Calculated properties

| compound | space group | system | theory | remark | result |
|---|---|---|---|---|---|
| WAl4 | I4/m | - | DFT-LDA | - | calculated band gap 0.00 eV |
| Y2H2FBr3 | P3m1 | - | r²SCAN+D3(BJ) | - | electron effective mass m* 2.12 m0 |
| HfZr3O8 | P1 | +0.75% biaxial strain in the (001) plane | r²SCAN+rVV10 | doubtful | electron effective mass m* 1.90 m0 |
| CaPdS2O | Cmcm | - | DFT (PBEsol) | - | lowest ω_opt(Γ) (< 0 if imaginary) -104.3 1/cm |
| CoPS | P21/c | - | LAK | doubtful: it includes the strain energy of another functional's geometry | E_f -0.46 eV/atom |
| Al4N3As | Cm | - | RPA@r²SCAN | - | E_f -0.97 eV/atom |
| ZnRu₂Nb | No. 225 | - | HSE06 hybrid DFT | - | average volume per atom 14.4 Å^3/atom |
| AlZnCu₄ | No. 2 | - | PET-OMat-S (machine-learned potential) | - | average volume per atom 12.6 Å^3/atom |
| CsGeO₆I | No. 149 | - | DFT (PBEsol) | doubtful: two programs disagree under PBEsol | E_f -1.23 eV/atom |
| Ta₃Hf₂W₃C₈ | No. 10 | - | HSE06 hybrid DFT | - | mean density of states in a window of roughly ±0.4 eV centred on EF 0.243 states/eV per atom |
| CuLu₂O₄ | No. 139 | - | MACE-MPA-0 (machine-learned potential) | - | C44 16.82 GPa; VRH Poisson's ratio 0.346 |
| Sn₂Al₃Ca₃SbO₁₄ | No. 150 | - | DFT (PBEsol) | - | average volume per atom 12.8 Å^3/atom |